Computed values

HSE03+SOC gives the (11-20) face of BaMgAgGa [#160] (7.0 Å thick layer) a workfunction of 3.44 eV.

HSE03 predicts that Ge$_{2}$BiSb$_{3}$Se$_{8}$ [#6] (remark: doubtful: it includes the strain energy of another functional's geometry) has a mixing energy relative to GeBi$_{2}$Se$_{4}$ and GeSb$_{2}$Se$_{4}$ in the R3m structure of -0.939 meV atom⁻¹.

GGA-PBEsol predicts that the (010) face of Au$_{2}$Cu$_{13}$ [#2] (10.8 Å thick layer) has a workfunction of 4.69 eV.

HSE06 hybrid DFT predicts that the (10-10) face of MnCuGa [#189] (8.1 Å thick layer) has an electronic density of states near the Fermi level (within about 0.2 eV) of 0.307 states/eV per atom, a degree of spin polarisation around E$_{F}$ of -35.91 % and a maximum atom-resolved spin moment of 4.332 μ_B.

rVV10 gives the $\mathrm{Cl_{Se}}$ defect (site 6 of 7) in Sn$_{2}$Ge$_{2}$SSe$_{7}$ [#1] (1 of 14 replaced) an electronic density of states near the Fermi level (within about 0.4 eV) of 0.295 states/eV per atom.

GGA-PBEsol predicts that the $\mathrm{In_{Al}}$ defect (site 3 of 4) in Ag$_{2}$Cu$_{3}$Al$_{2}$ [#156] (x_In = 25%) has an electronic density of states near the Fermi level (within about 0.4 eV) of 0.247 states/eV per atom.

HSE06 hybrid DFT gives Ti$_{3}$TaGa$_{2}$C$_{2}$ [#156] (remark: doubtful: it includes the strain energy of another functional's geometry) an E$_{f}$ of -0.87 eV/atom.

GGA-PBEsol predicts that Ag$_{3}$BiTe$_{4}$ [#31] has an electronic density of states near the Fermi level (within about 0.4 eV) of 0.593 states/eV per atom.

GGA-PBEsol predicts that As substituting for O (site 5 of 5) in Ba2NiTe4O10Cl2 [P-1] (1 in 20) has a net μ$_{spin}$ per cell of 3 μ_B and a maximum atom-resolved spin moment of 1.490 μ_B.

PET-MAD-S 1.6 (machine-learned potential) predicts that Ca3ZnCd3 [Imm2] has a K$_{0}$ of 34 GPa.

TASK gives the $\mathrm{Re_{Cd}}$ defect in cubic cadmium sulphide [#216] (1 of 16 replaced) a theoretical widest gap in the density of states around E$_{F}$ of 1.783 eV and a theoretical energy of the lowest unoccupied state relative to the highest occupied state of 0.000 eV. Experimentally, undoped CdS (sphalerite, F-43m) has a band gap of 2.4 eV.

PET-OMAD-S (machine-learned potential) predicts that the (110) face of TlPS$_{3}$ [#71] (10.2 Å thick layer) has a surface energy γ of 0.06 J/m2.

GGA-PBEsol gives the $\mathrm{Se_{Te}}$ defect (site 2 of 4) in Cd$_{5}$STe$_{4}$ [#8] (1 of 12 replaced) an energy of substitution of -0.37 eV.

HSE06 hybrid DFT predicts that Zn$_{2}$CdHgTe$_{2}$Se$_{2}$ [#5] has a theoretical VBM–CBM gap of 1.30 eV.

r2SCAN meta-GGA predicts that the neutral $\mathrm{Ga_{Co}}$ defect in BaCoGa$_{4}$ [#51] (24 atoms per supercell, pure elements as reference) has a defect formation energy of 0.51 eV.

HSEsol predicts that a film with its surfaces parallel to the (010) planes of Au$_{4}$CuGa (thickness ≈ 11 Å, indexed as {001} in the underlying tetragonal cell, Pd substituted for the outermost Au) (remark: doubtful) has a workfunction of 4.96 eV.